First-principles data

YAlSi (Cmcm); r2SCAN+rVV10; enthalpy of formation -0.69 eV/atom
K3PtC2 (P-31m); r²SCAN; highest zone-centre vibrational wavenumber excluding the longitudinal-optical (LO) shift 1805 1/cm; lowest optical phonon frequency 26 1/cm; rms vibrational wavenumber 485 1/cm
KAcO₂ (I4₁/amd); r²SCAN (remark: without LO-TO splitting); highest-frequency Γ mode without LO–TO splitting 382 1/cm
BeAlWN₃ (P3m1); r²SCAN; electron effective mass m* 0.53 m_e
Co2InP2 (I4/mmm); GGA-PBEsol; atomic volume 16.2 A^3/atom
ScMg2 (Fd-3m); r²SCAN (remark: the magnetic order is undecided); magnetic moment 0.17 Bohr magnetons per atom
KZnP (P-6m2); r²SCAN; magnetic moment 0.00 Bohr magnetons per atom
RbLiCrO₄ (P31c); HSE; calculated bandgap energy 4.44 eV
KIO₂F₂ (Pca2₁); r²SCAN; enthalpy of formation -1.55 eV/atom [expt.: formation enthalpy = -876.6 kJ/mol (single crystal, 298 K)]
RhCuBe₂ (Fm-3m); anisotropic Eliashberg theory in PBEsol; anisotropic Eliashberg T_c 0.0 K
RbBiO₂ (C2/c); r²SCAN; calculated minimum direct energy gap 2.43 eV
LiAlAs₂O₇ (C2); HSE; calculated bandgap energy 5.65 eV
Li₂ZnMo₂N₄ (P31m); r²SCAN; D_calc 6.09 g/cm^3; ΔE vs. competing phases 143 meV atom⁻¹; E_coh per atom 4.38 eV/atom
Li4SrAs2 (R-3m); an independent-particle absorption spectrum (r2SCAN, shifted to HSE06's gap) (remark: by direct transitions alone, 0.94 eV above the indirect gap); absorption onset (α = 1 μm⁻¹) 2.42 eV
MgIn2S4 (I-4); r²SCAN; enthalpy of formation -1.01 eV/atom
Sr(BH4)2 (R-3); HSE; calculated minimum direct energy gap 7.44 eV
CsMgBr3 (P63/mmc); r²SCAN; D_calc 3.97 g/cm^3; ΔE vs. competing phases -33 meV atom⁻¹; E_coh per atom 3.18 eV/atom
rhombohedral CsPbF₃; r2SCAN+rVV10; D_calc 6.15 g/cm^3; ΔE vs. competing phases 8 meV atom⁻¹; E_coh per atom 4.05 eV/atom [expt.: CsPbF3 (Pm-3m): density = 6 g/cm³]
Rb2AgPdCl5 (Cmmm); HSE; calculated minimum direct energy gap 2.53 eV; D_calc 3.38 g/cm^3; ΔE vs. competing phases 80 meV atom⁻¹
La₂Sc₂Pb₂C (I4/mmm); DFT-LDA; enthalpy of formation -0.74 eV/atom
YSi₂ (P6/mmm), spin polarisation off; r²SCAN; enthalpy of formation -0.55 eV/atom
andalusite (Al₂SiO₅); r²SCAN; enthalpy of formation -3.21 eV/atom [expt.: formation enthalpy = -2591.3 kJ/mol (andalusite, 298 K)]
LiAu₂Al (Fm-3m); r2SCAN, from the Fermi surface; average plasma frequency 8.77 eV
Cs₄Ta₃SbF₂₄ (R-3); r²SCAN; total (electronic + ionic) dielectric constant 6.5
Tl₂HfS₃ (P2₁/m); r²SCAN; atomic volume 25.9 A^3/atom
LiGdIrH₆ (F-43m); r²SCAN; D_calc 7.08 g/cm^3; ΔE vs. competing phases 29 meV atom⁻¹; E_coh per atom 3.52 eV/atom; N(E_F) 0.20 per eV per atom
Pb(BF₄)₂ (P-4); r2SCAN+rVV10; magnetic moment 0.00 Bohr magnetons per atom
γ-TeO₂; r²SCAN; effective hole mass m_h* along the direction of largest mass 6.96 m_e; energy separation to the next band at the valence band maximum 0.52 eV; minimum energy separation to the next conduction band for states near the CBM 0.24 eV; minimum splitting between the top two valence bands near the VBM 0.21 eV; energy of the lowest opposite-spin conduction state above the conduction band minimum 0.00 eV; energy separation between the VBM and the opposite-spin valence band edge 0.00 eV
PtIrTe2 (R3m); a learned potential, on a structure that the potential relaxed and DFT didn't; MLIP-relaxed volume (no DFT relaxation) 22.13 A^3/atom; energy of formation ΔE_f from a machine-learned interatomic potential at the geometry optimized with that potential rather than DFT -0.088 eV/atom; ML-potential decomposition energy (negative if stable, structure relaxed by the potential and not by DFT) 225 meV atom⁻¹
GeBr₂ (Pmn2₁); optB86b-vdW; calculated bandgap energy 1.65 eV
NaBP₂O₇ (Pcca); r²SCAN; atomic volume 14.1 A^3/atom
ThSiTe (P4/nmm); r2SCAN+rVV10, from the optical spectrum; intraband plasma frequency 3.43 eV